Computed values

According to PET-OMat-S (machine-learned potential), BaMoSe₃ in P6₃/mmc, No. 194 has a mean atomic volume of 26.3 Å³/atom.